DFT results

Formula, Functional, Remark, "Surface reaction energy ΔE, each adsorbate in its own cell [eV]"
CHCCH* → CHC* + CH* on Si-terminated CoSi2(111), r²SCAN+rVV10//rev-vdW-DF2, not checked against measurements, 0.89